First-principles data

Sr3CuFe2O6 (P4/mmm, no. 123) by DFT-PBE => unit-cell edge length a 3.944 angstrom, c lattice constant 10.63 angstrom, crystal density 5.367 g/cm3, average nearest-neighbor distance 2.131 angstrom
Sc5Co2C7 (Cmmm, no. 65) by DFT-PBE => unit-cell edge length a 7.450 angstrom, b lattice parameter 13.18 angstrom, c lattice constant 3.287 angstrom